Computed values

Task: estimate the GGA-PBEsol result for NiVSi (F4̄3m).
Answer: net spin moment 0.3 Bohr magnetons per atom

Task: estimate the GGA-PBEsol result for a (110) slab of CuNi₂Co (Pmm2) (8.0 Å film).
Answer: net spin moment 0.7 Bohr magnetons per atom

Q: What does LDA give for a sheet of Ge2WCrTe6 (R3) (1 layer)?
A: The net spin moment is 0.3 Bohr magnetons per atom.

Task: estimate the RPBE result for a (110) slab of L10 FeNi (P4/mmm) (7.0 Å film).
Answer: net spin moment 1.7 Bohr magnetons per atom

Q: What does GGA-PBEsol give for a (110) slab of Ni₃Pd (Pmmm) (8.3 Å film)?
A: The net spin moment is 0.6 Bohr magnetons per atom.

Q: What does r²SCAN give for VMn₂PO₇ (Cm)?
A: The net spin moment is 0.9 Bohr magnetons per atom.

Task: estimate the r2SCAN0 result for perovskite KNiF3 (Pm-3m).
Answer: net spin moment 0.4 Bohr magnetons per atom

Task: estimate the SCAN result for CuAgCo (I4mm).
Answer: net spin moment 0.6 Bohr magnetons per atom

Task: estimate the GGA-PBE result for the (100) surface of Cu2Sb-type MnAlGe (P4/nmm) (9.7 Å film).
Answer: net spin moment 0.8 Bohr magnetons per atom

Task: estimate the revPBE result for a (112̄0) slab of CoRh (P6̄m2) (5.3 Å film).
Answer: net spin moment 1.5 Bohr magnetons per atom

Task: estimate the PBE+D3(BJ) result for a sheet of 2H-VS2 (P63/mmc) (2 layers).
Answer: net spin moment 0.3 Bohr magnetons per atom

Task: estimate the GGA-PBE result for V₂MoNbS₈ (Pmmm).
Answer: net spin moment 0.1 Bohr magnetons per atom

Q: What does GGA-PBE give for bcc Fe (Im-3m)?
A: The net spin moment is 2.1 Bohr magnetons per atom.
Experimentally, it has a saturation moment per atom of 2.221 μB (extrapolated to 0 K).

Q: What does GGA-PBE give for a (001) slab of rock-salt gadolinium(III) nitride (5.0 Å film)?
A: The net spin moment is 3.5 Bohr magnetons per atom.

Q: What does GGA-PBE give for a (110)-oriented film of NiPdMn₂ (about 8 Å thick (on the ordered crystal's own axes), with Co for the outermost Mn)?
A: The net spin moment is 1.6 Bohr magnetons per atom.

Task: estimate the GGA-PBEsol result for CoIn (Pm3̄m).
Answer: net spin moment 0.2 Bohr magnetons per atom